Computed values

isolated Ru adatom on Ta(110) with 25% Sn in the top layer by r2SCAN+rVV10 (remark: probably depends on the cell's size; the added element's arrangement is assumed) => distance to the nearest Ta atom (at the easiest hop's saddle) 2.28 Å, height above the clean surface's outermost atom (at the easiest hop's saddle) 1.26 Å, Bader charge (at the easiest hop's saddle) -0.80 e, magnitude of its Hirshfeld spin moment (at the easiest hop's saddle) 0.00 μB